First-principles data

We ran r²SCAN+rVV10 on TiRhCu2Ni2 in P-4m2 (2 + 2 superlattice) (remark: doubtful: the average over energy may be far from the value at the Fermi level itself, and can even change the other way) and found that its electronic density of states near the Fermi level (within about 0.4 eV) is 0.825 states/eV per atom. When Y₆PdPtZn₄ in Pmmm (1:1 superlattice) is calculated with r2SCAN, the electronic density of states near the Fermi level (within about 0.4 eV) is 0.612 states/eV per atom. When Co₂PtNi₃ in Amm2 is calculated with TM, the electronic density of states near the Fermi level (within about 0.4 eV) is 1.153 states/eV per atom, the electron spin polarization in an energy window around EF is -68.82 % and the maximum local spin moment is 1.859 μB. We ran LAK on SrMgNiPdSi₂ in P2/m (1:1 superlattice) and found that its electronic density of states near the Fermi level (within about 0.4 eV) is 0.413 states/eV per atom. We ran HSE06 on Hf2TaNbCr8 in P-4m2 (1 + 1 superlattice) and found that its electronic density of states near the Fermi level (within about 0.4 eV) is 0.406 states/eV per atom. When BaSrFeRuO₆ in R3̄m (2:2 superlattice) is calculated with PBEsol+U, the electronic density of states near the Fermi level (within about 0.4 eV) is 0.391 states/eV per atom, the electron spin polarization in an energy window around EF is 33.11 % and the maximum local spin moment is 4.001 μB. When GePoS in P2₁/m is calculated with LDA, the electronic density of states near the Fermi level (within about 0.4 eV) is 0.501 states/eV per atom. We ran PBEsol on BaEuZn₄Si₃Ge in Amm2 (1:1 superlattice) (remark: doubtful) and found that its electronic density of states near the Fermi level (within about 0.4 eV) is 0.519 states/eV per atom. When InAg₃Sb in Pmmn is calculated with TM, the electronic density of states near the Fermi level (within about 0.4 eV) is 0.322 states/eV per atom. When FeRuN₄ in P2₁2₁2 (2:2 superlattice) is calculated with HSE06, the electronic density of states near the Fermi level (within about 0.4 eV) is 0.175 states/eV per atom. When PdTeSe in P3m1 (1:1 superlattice) is calculated with optB88-vdW, the electronic density of states near the Fermi level (within about 0.4 eV) is 0.459 states/eV per atom, the VRH shear modulus G is 21.43 GPa, the Young's modulus (Voigt–Reuss–Hill average) is 57.01 GPa, the Poisson's ratio (Voigt–Reuss–Hill average) is 0.330, the longitudinal acoustic velocity (polycrystalline average) is 3.398 km/s and the transverse sound velocity vt of the polycrystalline aggregate is 1.710 km/s. We ran r2SCAN on Ba2CuZn4Ge3 in P-4m2 and found that its electronic density of states near the Fermi level (within about 0.4 eV) is 0.333 states/eV per atom. We ran HSE06 on La2Lu2SiGeO in P4/mmm (2 + 2 superlattice) and found that its electronic density of states near the Fermi level (within about 0.4 eV) is 0.603 states/eV per atom. When Ta₂SnMoS₆Se₂ in Pm (2:2 superlattice) is calculated with r²SCAN+rVV10, the electronic density of states near the Fermi level (within about 0.4 eV) is 0.389 states/eV per atom. We ran LDA on beta′-NbRu and found that its electronic density of states near the Fermi level (within about 0.4 eV) is 1.134 states/eV per atom. We ran WC on Ca₂Ni₃CuGe₂ in P3m1 and found that its electronic density of states near the Fermi level (within about 0.4 eV) is 0.521 states/eV per atom. When VZnAlGa in Pmm2 (2 + 2 superlattice) is calculated with r2SCAN, the electronic density of states near the Fermi level (within about 0.4 eV) is 0.526 states/eV per atom. We ran SCAN+rVV10 on TiB in Pnma and found that its electronic density of states near the Fermi level (within about 0.4 eV) is 0.499 states/eV per atom. We ran LDA on ReWTe4 in P-3m1 (2 + 2 superlattice) and found that its electronic density of states near the Fermi level (within about 0.4 eV) is 0.547 states/eV per atom and its maximum local spin moment is 0.000 μB. When Pt6SnPb in Fm-3m (1 + 1 superlattice) is calculated with r2SCAN, the electronic density of states near the Fermi level (within about 0.4 eV) is 0.318 states/eV per atom. We ran HSE06 on Ti2ZnCdMg4 in P4/mmm (2 + 2 superlattice) and found that its electronic density of states near the Fermi level (within about 0.4 eV) is 0.604 states/eV per atom. When TiTaRuCo₃ in R3m is calculated with r2SCAN, the electronic density of states near the Fermi level (within about 0.4 eV) is 1.328 states/eV per atom. We ran HSE12s on Pd₂AgHg in P4/mmm and found that its electronic density of states near the Fermi level (within about 0.4 eV) is 0.206 states/eV per atom. When LaCoGa₂Bi in P4/mmm is calculated with HSEsol, the electronic density of states near the Fermi level (within about 0.4 eV) is 0.461 states/eV per atom, the VRH shear modulus G is 30.87 GPa, the Young's modulus (Voigt–Reuss–Hill average) is 82.10 GPa, the c11 is 164.2 GPa, the c12 is 56.57 GPa and the c13 is 37.01 GPa. When Nb₂Mo₄Co₃Ru₃ in Pmm2 (2:2 superlattice) is calculated with PBEsol, the electronic density of states near the Fermi level (within about 0.4 eV) is 1.080 states/eV per atom and the electron spin polarization in an energy window around EF is -3.17 %. When KNaNbCl2Br4 in C2/m (2 + 2 superlattice) is calculated with r2SCAN, the electronic density of states near the Fermi level (within about 0.4 eV) is 0.786 states/eV per atom. When LaPdGa₂Si in Imm2 is calculated with r2SCAN, the electronic density of states near the Fermi level (within about 0.4 eV) is 0.258 states/eV per atom. When La₂FeRuGe₂ in P4̄m2 (1:1 superlattice) is calculated with PBEsol, the electronic density of states near the Fermi level (within about 0.4 eV) is 0.847 states/eV per atom, the VRH shear modulus G is 36.37 GPa, the Young's modulus (Voigt–Reuss–Hill average) is 94.28 GPa, the max. Γ phonon freq. (computed cell) is 270.4 cm^-1, the Poisson's ratio (Voigt–Reuss–Hill average) is 0.296 and the longitudinal acoustic velocity (polycrystalline average) is 4.019 km/s. When CoAgCu₄ in C2/m (2:2 superlattice) is calculated with HSE06, the electronic density of states near the Fermi level (within about 0.4 eV) is 0.268 states/eV per atom, the electron spin polarization in an energy window around EF is -9.94 % and the maximum local spin moment is 1.982 μB. We ran r²SCAN+SOC on hexagonal tantalum diboride and found that its electronic density of states near the Fermi level (within about 0.4 eV) is 0.321 states/eV per atom. We ran HSE06 on HfZrCSe in P6̄m2 and found that its electronic density of states near the Fermi level (within about 0.4 eV) is 0.173 states/eV per atom. We ran rMS-RPBEl on Ta₅VPd₂ in P4̄m2 and found that its electronic density of states near the Fermi level (within about 0.4 eV) is 0.920 states/eV per atom, its electron spin polarization in an energy window around EF is 12.25 % and its maximum local spin moment is 1.073 μB.